Simulation summary

| Compound | Space group | Functional | Result |
|---|---|---|---|
| FeRuPd2Al4 | P4/mmm | DFT-r2SCAN | density ρ 7.44 g/cm³; decomposition energy (negative if stable) 74 meV/atom; atomization energy per atom 4.88 eV atom⁻¹; D(E_F) 0.31 per eV per atom |
| Hf9Zr5Ge2O32 | P-42m | DFT-r2SCAN | density ρ 8.58 g/cm³; decomposition energy (negative if stable) 27 meV/atom; atomization energy per atom 7.35 eV atom⁻¹ |
| Ca3OsO6 | P21/c | DFT-r2SCAN | density ρ 5.30 g/cm³; decomposition energy (negative if stable) -56 meV/atom; atomization energy per atom 5.63 eV atom⁻¹ |
| ScNbOSe3 | C2/m | r²SCAN+rVV10 | density ρ 5.90 g/cm³; decomposition energy (negative if stable) 192 meV/atom; atomization energy per atom 5.35 eV atom⁻¹; D(E_F) 0.11 per eV per atom |